Computed values

We ran optB88-vdW on V3MoB4 in Pm (remark: doubtful: it includes the strain energy of another functional's geometry) and found that its energy of mixing from VB and MoB in the Pnma structure is -14.46 meV/atom.